Compound & System & Theory & Remark & Zn 1s BE shift (initial state only) vs. mean Zn BE of the defect-free film [eV] & Zn 1s binding energy shift in the initial-state approximation, relative to the same atom without the defect [eV] \\
\hline
amorphous InGaZnO4 & Zn atom (bonded to 4 O; to 5 O without the defect; 3.29 Å from the defect) at interstitial H (charge -1; as a hydroxyl; nearest metals Zn at 2.4 Å, Ga at 2.7 Å, In at 2.8 Å, In at 2.9 Å and Zn at 3.3 Å) & r²SCAN & not checked against measurements; a learned potential made the glass; metals trap two of the electrons, and in HSE06 such forms are almost never as stable as charge +1; includes a lasting rearrangement of the glass; without the cell's charged background, about 0.2 eV higher per unit of positive charge; with the core hole its sign may differ & 0.35 & 0.29 \\